DFT results

Q: What does r2SCAN meta-GGA give for ordered ScSe₀.₂S₀.₈ in R-3m?
A: The G-modulus is 55 GPa and the Young's modulus is 139 GPa.